Calculated properties

Q: What does transition-state theory on optB88-vdW//r²SCAN+rVV10 give for the reaction [C4H9S]* + Mo(NtBu)2(NMe2)2 → NMe2* + [C4H9S]Mo(NtBu)2(NMe2) (Mo(NtBu)2(NMe2)2 = bis(tert-butylimido)bis(dimethylamido)molybdenum) at a full inhibitor layer of butanethiol (bound by BuSH → C4H9S* + ½ H2; 5.6 per nm²) on bare TiN(100) (1.78 nm² cell, gas at 10 Pa) (remark: not checked against measurements; from a constrained structure, not a true saddle; the reference layer relaxed to a lower form; with estimated vibrations)?
A: The log k (base 10, k in s⁻¹) for the surface reaction from the adsorbed state at 250 °C is -72.6.

Q: What does transition-state theory on optB88-vdW//r²SCAN+rVV10 give for the reaction N-H* + MoCl5 → N-MoCl4* + HCl at a full inhibitor layer of benzotriazole (bound by benzotriazole + NH2* → C6H4N3* + NH3; 3.4 per nm²) on amorphous Si3N4 with 4.3 NH2 and 4.3 NH per nm² (1.16 nm² cell, gas at 10 Pa) (remark: not checked against measurements; a higher saddle may lie on the way; an unconfirmed saddle; its edge-sharing tetrahedra may be unusually reactive; one patch of a glass that a learned potential made; the slab has a lower form; with estimated vibrations)?
A: The log k (base 10, k in s⁻¹) for the surface reaction from the adsorbed state at 400 °C is -8.3.